According to DD-r2SCAN, a pair made of Si on the Ga site and N on the O site (Si_Ga–N_O) in InGaZnO4 (#10) (cation-ordered cell, O site with 2 Ga + 2 Zn neighbours and average bond length 2.03 Å, M = 1 μB at charge +3, M = 0 μB at charge +2) (remark: the pair isn't bound at some charges; such values missed their lab check) has a PL FWHM (0 K, electron capture, initial charge +3) of 0.54 eV.
According to DD-r2SCAN, Si on Hf's site next to W on Hf's site in monoclinic HfO2 (P21/c) (net spin 1 μB at charge +1 and 2 μB at charge 0, in a metastable form at charge 0) (remark: such values missed their lab check) has a PL FWHM (0 K, electron capture, initial charge +1) of 0.57 eV.